clean (0001) surface of the β polymorph of Si₃N₄, gain peak (mostly the antisymmetric deformation of CH3 bonded to N) in the infrared difference spectrum (after less before, reacting groups only, field normal to the surface, 20 cm-1 line width) of the step Hf(NEtMe)4 → Hf(NEtMe)3* + NEtMe*, cell area 1.5 nm² by r2SCAN+rVV10 (remark: such values missed their lab check in r2SCAN+rVV10; the product may have lower forms) => wave number (harmonic) 1508 cm^-1
monoclinic (P21/c) Hf0.5Zr0.5O2 with Sc on 6.25% of the cation sites and compensating vacancies on 1.56% of the O sites, clamped to the polar phase's (111) plane at +2% biaxial strain, in its own lowest orientation, one quasi-random Hf15Zr15Sc2O63 cell by r2SCAN+rVV10 => effective coordination number of oxygen 3.4, average first-shell bond length of O 2.126 angstrom
supported Cu_4 cluster on (2×1) Si(100) with a non-alternating NH₂/H termination (one of each per dimer, NH₂ on one side of the row only), lowest-energy non-flat-lying structure by r2SCAN+rVV10 (remark: an atom lies within the surface) => d_min(Cu-Cu) in the cluster 2.38 angstrom, shortest adsorbate–H(surface) distance 1.69 angstrom, overall charge state of the cluster from Bader charge analysis 0.09 e, μ_spin(cluster), Hirshfeld 0.0 μB, adhesion energy relative to the free cluster frozen in its supported geometry (positive = bound) 5.86 eV
Al(N(CH₃)₂)3* + TiI₄* → Al(N(CH₃)₂)3I* + TiI₃* on the Al-terminated γ-TiAl(110) surface by RPBE//rev-vdW-DF2 (remark: this method puts whole depositions too far uphill; may include the slab's own magnetism; an adsorbed state has a lower form, perhaps behind a barrier) => ΔE_rxn (species adsorbed separately) -0.75 eV